Computed values

formula & space group & system & method & result \\
\hline
MnNiPI & P3m1 & on the lattice of MnZnPI & DFT-PBE & mean NN distance 2.437 angstrom; average Ni-site bond length (4 nearest neighbors) 2.312 angstrom \\
GaS & P$\bar{6}$m2, no. 187 & using the GaSe cell parameters & PBE+D3(BJ) & mean NN distance 2.410 angstrom; average S-site bond length (3 nearest neighbors) 2.410 angstrom \\
Sc2O3 & Fdd2 & on the lattice of Au2O3 & DFT-PBEsol & mean NN distance 2.037 angstrom; average Sc-site bond length (4 nearest neighbors) 2.119 angstrom \\
Ti$_6$BSi$_2$ & P$\bar{6}$2m, no. 189 & (0001) biaxial strain, ε$_∥$ = +1.6%, ε$_⊥$ = 0 & DFT-PBEsol & mean NN distance 2.504 angstrom; distance from boron to the closest atom in its first coordination shell 2.312 angstrom; first-shell B bond distance (max.) 2.312 angstrom \\
AuF$_2$ & - & 2D sheet & DFT-PBEsol & mean NN distance 2.093 angstrom; distance between the outermost atomic planes 1.457 angstrom; cell length a 4.760 angstrom; unit-cell edge length b 6.016 angstrom; average Au-site bond length (4 nearest neighbors) 2.093 angstrom \\
CrMnSeTe & P3m1, no. 156 & using the CrFeSeTe cell parameters & DFT-PBEsol & mean NN distance 2.555 angstrom; average Mn-site bond length (8 nearest neighbors) 2.618 angstrom \\
Ti$_2$NbWCo$_8$ & Pmm2, no. 25 & (010) biaxial strain, ε$_∥$ = +2%, ε$_⊥$ = 0 & DFT-PBEsol & mean NN distance 2.460 angstrom; distance from tungsten to the closest atom in its first coordination shell 2.730 angstrom; first-shell W bond distance (max.) 2.891 angstrom \\
Hg3ZnSeTe3 & R3m & on the lattice of Cd3ZnSeTe3 & DFT-PBE & mean NN distance 2.719 angstrom; average Hg-site bond length (4 nearest neighbors) 2.813 angstrom \\